Calculated properties

1. Na2Cu2ZrS4(010) surface [C2/m, #12], 7.4 Å thick film: r²SCAN surface energy 0.7 J m⁻²
2. LaY2In6(10-10) surface [P6/mmm, #191], 14.7 Å thick film: r²SCAN surface energy 0.7 J m⁻²
3. RhPtNi2(110) surface [P4mm, #99], 5.7 Å thick film: vdW-DF2 (remark: doubtful: it includes the strain energy of another functional's geometry) surface energy 1.6 J m⁻²
4. BaMgAuZn(11-20) surface [R3m, #160], 7.0 Å thick film: PBEsol surface energy 0.7 J m⁻²
5. RaCd2P2(11-20) surface [P-3m1, #164], 8.8 Å thick film: PBEsol surface energy 0.6 J m⁻²
6. Sr2Pt3Zn6(10-10) surface [P-62m, #189], 13.3 Å thick film: HSE06 (remark: doubtful: it includes the strain energy of another functional's geometry) surface energy 0.9 J m⁻²
7. Mg2Ir2Al(010) surface [Immm, #71], 11.1 Å thick film: r²SCAN surface energy 2.2 J m⁻²
8. PtPdAgB [R3m], (11-20) surface, 6.1 Å film: PET-OMAD-S (machine-learned potential) surface energy 1.5 J m⁻²
9. Sc6PtCu5(010) surface [Cmmm, #65], 13.6 Å thick film: WC (remark: doubtful: it includes the strain energy of another functional's geometry) surface energy 1.6 J m⁻²
10. ordered AgCl0.5Br0.5(110) surface [I-42d, #122], 4.2 Å thick film: PET-MAD-S 1.6 (machine-learned potential) surface energy 0.1 J m⁻²
11. MnAu4Ag(110) surface [P4/mmm, #123], 9.5 Å thick film: r²SCAN (remark: not the ground state) surface energy 0.9 J m⁻²
12. SrMnTeO6 [P312], (11-20) surface, 5.1 Å film: PBEsol surface energy 1.1 J m⁻²
13. RbGeVCl6 [P312], (11-20) surface, 13.0 Å film: PBEsol surface energy 0.2 J m⁻²
14. Zr2VTe4(110) surface [C2/m, #12], 11.2 Å thick film: BEEF-vdW (remark: doubtful: it includes the strain energy of another functional's geometry) surface energy 0.7 J m⁻²
15. Fe5Co2(0001) surface [R-3m, #166], 11.3 Å thick film: r²SCAN (remark: doubtful: it includes the strain energy of another functional's geometry) surface energy 3.1 J m⁻²
16. PtCu2(101) surface [I4_1/amd, #141], 10.9 Å thick film: MEAM (force field) surface energy 2.0 J m⁻²
17. LaSe2(100) surface [Immm, #71], 8.6 Å thick film: PBEsol surface energy 0.7 J m⁻²
18. Ca2CrN3(100) surface [P-1, #2], 9.4 Å thick film: revTPSS (remark: doubtful: it includes the strain energy of another functional's geometry) surface energy 1.1 J m⁻²
19. cubic Rb2PdI6(111) surface, 19.1 Å thick film: rev-vdW-DF2 surface energy 0.2 J m⁻²
20. ScAsTe [Pnma], (010) surface, 5.8 Å film: LDA (remark: doubtful: it includes the strain energy of another functional's geometry) surface energy 1.2 J m⁻²
21. In2GaPSb2(11-20) surface [P3m1, #156], 6.5 Å thick film: MACE-MPA-0 (machine-learned potential) surface energy 0.4 J m⁻²
22. Ti3CoS6(11-20) surface [R-3, #148], 11.5 Å thick film: LDA (remark: doubtful: it includes the strain energy of another functional's geometry) surface energy 1.0 J m⁻²
23. Zr4TiZn5 [P4/mmm], (110) surface, 4.6 Å film: r²SCAN surface energy 1.9 J m⁻²
24. Ta2Mn [I4/mmm], (001) surface, 9.7 Å film: r²SCAN surface energy 3.4 J m⁻²